tungsten dichloride dioxide (space group Pmc21) by r²SCAN+rVV10 => E_f -1.80 eV per atom; vs measured: WO2Cl2 (phase not stated): formation enthalpy -780 kJ/mol (298 K)
Mg4PdZn3 (space group P4/mmm) by r²SCAN => E_f -0.25 eV per atom
K3TeF7 (space group Cm) by r²SCAN => E_f -2.68 eV per atom
Co2Pt (space group Pnma) by r²SCAN => E_f -0.08 eV per atom
NbNi6Cu5 (space group P2/m) by r²SCAN => E_f -0.01 eV per atom
CsRb2LiBr4 (space group Cmcm) by r²SCAN+rVV10 => E_f -1.91 eV per atom
NpTe (space group Fm-3m) by r²SCAN+rVV10 => E_f -1.25 eV per atom
V4Ga2CN (space group P-3m1) by r²SCAN => E_f -0.72 eV per atom